Simulation summary

We ran LC-ωPBE-D3(BJ)/SMD//B3LYP-D4 on the aqueous cleavage of the Si-Si bond of Si(SiH3)3-SiH3 (a cluster model of silicon) by water (helped by NH3) (3 further explicit waters, etchant at 1 mol/L, associative path) (remark: this method missed its lab check; in ωB97M-V/SMD it lies below a neighboring minimum, so is no barrier from that side) and found that its TS3 free energy referenced to the free reactants (H transfer, 25 °C) is 104.6 kJ mol⁻¹. When the aqueous cleavage of the Si-C bond of SiH-CH2 at a corner of the cage Si4(CH2)6, whose other corners bear H (a cluster model of SiC) by acid hydrolysis with H3O⁺ (3 extra explicit H2O, [etchant] = 1 M, dissociative mechanism) is calculated with LC-ωPBE-D3(BJ)/SMD//B3LYP-D4 (remark: this method missed its lab check; no saddle was found, so a constrained structure stands in for it; in ωB97M-V/SMD it lies below a neighboring minimum, so is no barrier from that side; probably too high, as the hydronium must stay beside the bond), the relative Gibbs energy of TS3 at 25 °C (Si-O bond formation and H transfer, separated reactants = 0) is 178.6 kJ mol⁻¹. When Ge(OH)₃-GeH₃ + HF + H₃O⁺ in water, Ge-Ge bond cleavage (cluster model of germanium) (with 3 extra water molecules treated explicitly, 1 mol L⁻¹ preassembled etchant, via an associative pathway) is calculated with ωB97M-V/C-PCM//B3LYP-D4 (remark: this method missed its lab check; in ωB97M-V/SMD it lies below a neighboring minimum, so is no barrier from that side), the TS3 free energy referenced to the free reactants (H transfer, 25 °C) is 184.6 kJ mol⁻¹. When the aqueous hydrolysis of the Si-O bond of Si(NH₂)(OH)₂-OSiH₃ (SiON cluster model) assisted by H₃PO₄ (microsolvated by 3 extra waters, 1 mol/L etchant, associative route) is calculated with LC-ωPBE-D3(BJ)/SMD//B3LYP-D4 (remark: this method missed its lab check; no saddle was found, so a constrained structure stands in for it), the ΔG(isolated reactants → TS3) at 25 °C with Si-O bond breaking and H transfer in TS3 is 31.8 kJ mol⁻¹. We ran r2SCAN-D4/SMD//B3LYP-D4 on aq. HO₂⁻ oxidation of In(OH)₂(H₂O)-PH₂ (In-P bond, cluster model for InP) (1 M etchant, +3 explicit H2O, multi-step oxidation) (remark: this method missed its lab check; includes the metal's uptake of water; the metal may hold too few waters) and found that its ΔG(isolated reactants → TS3) at 25 °C with In-P bond breaking and H transfer in TS3 is -326.1 kJ mol⁻¹. We ran r2SCAN-D4/SMD//B3LYP-D4 on the scission of the Si-N bond of SiF₃-NHSiH₃ (a Si3N4 model cluster) by OH⁻ in aqueous solution (microsolvated by 4 extra waters, 1 mol/L etchant, associative route) (remark: this method missed its lab check; in ωB97M-V/SMD it lies below a neighboring minimum, so is no barrier from that side) and found that its TS3 free energy referenced to the free reactants (H transfer, 25 °C) is -33.4 kJ mol⁻¹ and its ΔG‡ of TS4 (Si–N bond scission) measured from the separated reactants at 25 °C is -41.7 kJ mol⁻¹. When Si–N bond cleavage in water of the SiRN model cluster Si(SiH₃)₂(NH₂)–NHSiH₃ by HF (microsolvated by 3 extra waters, 1 mol/L etchant, associative route) is calculated with ωB97M-V/SMD//B3LYP-D4 (remark: this method missed its lab check; no saddle was found, so a constrained structure stands in for it; in ωB97M-V/SMD it lies below a neighboring minimum, so is no barrier from that side), the G(TS3, Si-N breaking) − ΣG(isolated reactants) at 25 °C is -5.0 kJ mol⁻¹. We ran r2SCAN-D4/SMD//B3LYP-D4 on the wet-etch step in which HF in water breaks the Si-Ge bond of the SiGe cluster model Si(GeH₃)(OH)₂-GeH₃ (microsolvated by 2 extra waters, 1 mol/L etchant, associative route) (remark: this method missed its lab check; in ωB97M-V/SMD it lies below a neighboring minimum, so is no barrier from that side) and found that its free energy of the third transition state (2 hydrogen transfers) relative to the isolated reactants at 25 °C is 30.2 kJ mol⁻¹. We ran LC-ωPBE-D3(BJ)/SMD//B3LYP-D4 on the wet-etch step in which HF in water breaks the Si-O bond of the SiO₂ cluster model Si(OSiH₃)F₂-OSiH₃ (microsolvated by 2 extra waters, 1 mol/L etchant, associative route) (remark: this method missed its lab check) and found that its G(TS3, Si-O breaking) − ΣG(isolated reactants) at 25 °C is 46.4 kJ mol⁻¹ and its relative Gibbs energy of the post-reaction complex (25 °C, separated reactants as zero) is 32.8 kJ mol⁻¹. When the aqueous oxidation of the Ge-Ge bond of GeH2(OH)-GeH3 (a cluster model of germanium) by H2O2 with HCl (3 further explicit waters, etchant at 1 mol/L, its parts already together, multistep oxidation) is calculated with ωB97M-V/SMD//B3LYP-D4 (remark: this method missed its lab check; probably too high, as this functional overestimates saddles with a long O-O bond), the Gibbs energy of the third transition state relative to the separated reactants (2 Ge-O bonds form, Ge-Ge breaks and O-O breaks, 25 °C) is 109.3 kJ/mol. When the aqueous cleavage of the Si-C bond of SiF3-C(SiH3)3 (a cluster model of SiC or SiCO) by F⁻ (3 further explicit waters, etchant at 1 mol/L, associative path) is calculated with LC-ωPBE-D3(BJ)/SMD//B3LYP-D4 (remark: this method missed its lab check; no saddle was found, so a constrained structure stands in for it), the Gibbs energy of the third transition state relative to the separated reactants (Si-C breaks, 25 °C) is 95.1 kJ/mol. We ran ωB97M-V/C-PCM//B3LYP-D4 on the aqueous-phase reaction of HF plus H₃O⁺ with the zirconium silicate model cluster Zr(OSiH₃)₂(OH)–OSiH₃ that breaks the Zr–O bond (via initial addition of the incoming ligand to the metal, 1 M etchant as a preformed complex, 3 added explicit waters) (remark: this method missed its lab check; includes the metal's uptake of water; the metal may hold too few waters; forms with a further bridge, which can be much lower, were left out) and found that its G(TS3, Zr-O breaking) − ΣG(isolated reactants) at 25 °C is -80.1 kJ mol⁻¹ and its relative Gibbs energy of the post-reaction complex (25 °C, separated reactants as zero) is -84.2 kJ mol⁻¹. We ran ωB97M-V/C-PCM//B3LYP-D4 on the silicon nitride wet-etch step in which two HF molecules cleave the Si-N bond of the model cluster Si(NHSiH₃)(NH₂)₂-NH₂ in water (with 3 extra water molecules treated explicitly, 1 mol L⁻¹ preassembled etchant, via an associative pathway) (remark: this method missed its lab check) and found that its relative Gibbs energy of TS3 at 25 °C (Si-O bond formation and H transfer, separated reactants = 0) is -24.7 kJ mol⁻¹, its ΔG of adduct intermediate IM4 with respect to the separate reactants at 25 °C is -57.5 kJ mol⁻¹, its Gibbs free energy of the fifth intermediate (adduct) relative to the separated reactants at 25 °C is -46.5 kJ mol⁻¹, its G_rel of the 4th TS (H transfer, 25 °C, zero at separated reactants) is -46.7 kJ mol⁻¹, its relative free energy ΔG of the adduct intermediate Int6 at 25 °C with the separated reactants taken as zero is -103.1 kJ mol⁻¹ and its G_rel of the 5th TS (Si-N bond scission, T = 25 °C, referenced to separated reactants) is -72.5 kJ mol⁻¹. We ran ωB97M-V/SMD//B3LYP-D4 on the cleavage of the Si–Si bond in the Si cluster model SiH(SiH₃)₂-SiH₃ by aqueous HF₂⁻ (+1 explicit H2O, [etchant] = 1 M, associative route) (remark: this method missed its lab check; in ωB97M-V/SMD it lies below a neighboring minimum, so is no barrier from that side; with so few waters the separated reactants lie too high, so the etchant seems too reactive) and found that its TS3 free energy referenced to the free reactants (H transfer, 25 °C) is 95.9 kJ mol⁻¹. We ran LC-ωPBE-D3(BJ)/SMD//B3LYP-D4 on the aqueous cleavage of the Ge-Ge bond of Ge(OGeH3)3-GeH3 (a cluster model of germanium under its native oxide) by F⁻ (3 further explicit waters, etchant at 1 mol/L, associative path) (remark: this method missed its lab check; the vibrations don't confirm a saddle) and found that its Gibbs energy of the third activated complex (Ge-O bond forming) minus the summed Gibbs energies of the individual reactants at 25 °C is 154.5 kJ mol⁻¹. When Si(CH₃)F₂–OSiH₃ + H₃PO₄ (aqueous Si–O cleavage, low-k organosilicate cluster model) (microsolvated by 3 extra waters, 1 mol/L etchant, associative route) is calculated with LC-ωPBE-D3(BJ)/SMD//B3LYP-D4 (remark: this method missed its lab check; in ωB97M-V/SMD it lies below a neighboring minimum, so is no barrier from that side), the G(TS3, Si-O breaking) − ΣG(isolated reactants) at 25 °C is 62.3 kJ mol⁻¹. We ran r2SCAN-D4/SMD//B3LYP-D4 on the aqueous cleavage of the Si-Si bond of SiH(OH)2-SiH3 (a cluster model of silicon) by HF2⁻ with NH4⁺ (3 further explicit waters, etchant at 1 mol/L, its parts already together, associative path) (remark: this method missed its lab check; in ωB97M-V/SMD it lies below a neighboring minimum, so is no barrier from that side) and found that its free energy of the third transition state (3 hydrogen transfers) relative to the isolated reactants at 25 °C is 23.3 kJ mol⁻¹. We ran PBE0-D3(BJ)/SMD//B3LYP-D4 on Si–N bond cleavage in Si(CH₂SiH₃)(OH)₂-NHSiH₃ (a cluster model of SiCN) by aqueous F⁻ in the presence of NH₄⁺ (with 3 extra water molecules treated explicitly, 1 mol L⁻¹ preassembled etchant, via an associative pathway) (remark: this method missed its lab check; in ωB97M-V/SMD it lies below a neighboring minimum, so is no barrier from that side) and found that its TS3 free energy referenced to the free reactants (H transfer, 25 °C) is 32.9 kJ mol⁻¹ and its ΔG‡ of TS4 (Si–N bond scission) measured from the separated reactants at 25 °C is 38.0 kJ mol⁻¹. We ran r2SCAN-D4/SMD//B3LYP-D4 on Si-H cleavage, SiH(GeH₃)₂-H cluster for SiGe, OH⁻ with N(CH₃)₄⁺, aqueous (with 3 extra water molecules treated explicitly, 1 mol L⁻¹ preassembled etchant, via an associative pathway) (remark: this method missed its lab check; in ωB97M-V/SMD it lies below a neighboring minimum, so is no barrier from that side) and found that its TS3 free energy referenced to the free reactants (H transfer, 25 °C) is 40.1 kJ mol⁻¹. We ran LC-ωPBE-D3(BJ)/SMD//B3LYP-D4 on the reaction of the F⁻ anion with the silicon nitride model compound Si(NH₂)₂(OH)-NHSiH₃ to break the Si–N bond under aqueous conditions (+1 explicit H2O, [etchant] = 1 M, associative route) (remark: this method missed its lab check; in ωB97M-V/SMD it lies below a neighboring minimum, so is no barrier from that side; with so few waters the separated reactants lie too high, so the etchant seems too reactive) and found that its ΔG(isolated reactants → TS3) at 25 °C with Si-N bond breaking and H transfer in TS3 is 53.4 kJ mol⁻¹. We ran ωB97M-V/C-PCM//B3LYP-D4 on aqueous Ge-Ge bond cleavage of Ge(OH)-Ge by HF₂⁻, ten-atom germanium cage capped with H, corner site, as on the (111) face (cluster model) (microsolvated by 3 extra waters, 1 mol/L etchant, associative route) (remark: this method missed its lab check; in ωB97M-V/SMD it lies below a neighboring minimum, so is no barrier from that side) and found that its free energy of the third transition state (2 hydrogen transfers) relative to the isolated reactants at 25 °C is 130.7 kJ mol⁻¹ and its G_rel of the 4th TS (H transfer, 25 °C, zero at separated reactants) is 142.3 kJ mol⁻¹. We ran ωB97M-V/SMD//B3LYP-D4 on the silicon nitride wet-etch step in which two HF molecules cleave the Si-N bond of the model cluster Si(OH)F₂-NHSiH₃ in water (with 3 extra water molecules treated explicitly, 1 mol L⁻¹ preassembled etchant, via an associative pathway) (remark: this method missed its lab check; no saddle was found, so a constrained structure stands in for it) and found that its G(TS3, Si-N breaking) − ΣG(isolated reactants) at 25 °C is -2.1 kJ mol⁻¹. We ran r2SCAN-D4/SMD//B3LYP-D4 on the aqueous-phase reaction SiF₃-Si(SiH₃)(GeH₃)₂ + HF₂⁻ (Si–Si cleavage, SiGe cluster model) (microsolvated by 3 extra waters, 1 mol/L etchant, associative route) (remark: this method missed its lab check; the vibrations don't confirm a saddle) and found that its Gibbs energy of the third transition state relative to the separated reactants, Si-Si breaks, 25 °C is 10.2 kJ mol⁻¹. We ran LC-ωPBE-D3(BJ)/SMD//B3LYP-D4 on the aqueous cleavage of the Ge-O bond of Ge(GeH3)3-OH (a cluster model of germanium) by HF2⁻ (3 further explicit waters, etchant at 1 mol/L, associative path) (remark: this method missed its lab check; no saddle was found, so a constrained structure stands in for it) and found that its G(TS3, Ge-O breaking) − ΣG(isolated reactants) at 25 °C is 31.3 kJ mol⁻¹. When Si-O scission by H₃PO₄(aq) in SiF₃-OZr(OH)₃ (Zr silicate cluster) (microsolvated by 3 extra waters, 1 mol/L etchant, associative route) is calculated with LC-ωPBE-D3(BJ)/SMD//B3LYP-D4 (remark: this method missed its lab check; no saddle was found, so a constrained structure stands in for it; includes the metal's uptake of water; the metal may hold too few waters; forms with a further bridge, which can be much lower, were left out), the G(TS3, Si-O breaking) − ΣG(isolated reactants) at 25 °C is 4.9 kJ mol⁻¹.